Calculated properties

hybrid DFT (HSE06) gives Mg14YSc in P4/mmm a K_0 of 39 GPa.
AM05 predicts that the (110) FeRh5Ga4 surface in P4/mmm (4.2 Å thin film) has a net spin moment of 0.43 μB per atom.